TiPtBe2 (space group Fm-3m) | r2SCAN meta-GGA | formation energy from the elements -0.61 eV per atom